Crystal  Symmetry  Case  Method  Remark  ⟨τph-def⁻¹⟩ at 2 THz [ns⁻¹]  ⟨τph-def⁻¹⟩ at 3 THz [ns⁻¹]  ⟨τph-def⁻¹⟩ at 4 THz [ns⁻¹]  ⟨τph-def⁻¹⟩ at 6 THz [ns⁻¹]  ⟨τph-def⁻¹⟩ at 8 THz [ns⁻¹]  ⟨τph-def⁻¹⟩ at 12 THz [ns⁻¹]
4H-SiC  #186  substitutional P impurity at the C site (P_C), 1×10²⁰ cm⁻³ defects of charge +1 on quasi-cubic C sites of the 4H lattice, ignoring scattering by free carriers  r²SCAN + T-matrix and Boltzmann transport  this method missed its lab check on dopants that give free carriers; the defect's scattering is probably a little low  0.057  0.33  1.3  20  140  68